First-principles data

With rev-vdW-DF2, we obtain for TiTaNbC3 in P3m1 a mean density of states in a window of roughly ±0.4 eV centred on E_F of 0.327 states/eV per atom and a total energy with respect to the P-3m1 configuration with 33% unlike-atom pairs of -0.836 meV atom⁻¹.
Calculations on Cu3Se2Te in P3m1 (+3% (0001) biaxial strain) with LDA yield a mean density of states in a window of roughly ±0.4 eV centred on E_F of 0.359 states/eV per atom.
With PBEsol, we obtain for Ag3NbSe4 in Imm2 a mean density of states in a window of roughly ±0.4 eV centred on E_F of 0.314 states/eV per atom and a configurational energy (P-43m ordering taken as zero) of 158.9 meV atom⁻¹.
With RPBE, we obtain for filled skutterudite LaFe4P12 (+1% (001) biaxial strain) (remark: doubtful) a mean density of states in a window of roughly ±0.4 eV centred on E_F of 0.298 states/eV per atom.
Calculations on NbWS3Se in C2/m (-1.5% biaxial strain in the (100) plane) with optB88-vdW (remark: doubtful) yield a mean density of states in a window of roughly ±0.4 eV centred on E_F of 0.476 states/eV per atom.
With PBEsol, we obtain for MnNF in Pmn2_1 (under uniaxial strain of +2% in the [001] direction) a mean density of states in a window of roughly ±0.4 eV centred on E_F of 0.550 states/eV per atom, a spin polarization around the Fermi energy of -34.25 %, a maximum local spin moment of 2.906 μ_B, an E_strained − E_unstrained of 0.807 meV atom⁻¹ and a uniaxial stress (+ tensile, − compressive) of 1.381 GPa.
Calculations on TaMo3S6Se2 in Pm (-1% (001) biaxial strain) with optB88-vdW (remark: doubtful) yield a mean density of states in a window of roughly ±0.4 eV centred on E_F of 0.258 states/eV per atom.
Calculations on Ti4GeSi7 in C2 (under uniaxial strain of -3% in the [001] direction) with rev-vdW-DF2 yield a mean density of states in a window of roughly ±0.4 eV centred on E_F of 0.323 states/eV per atom.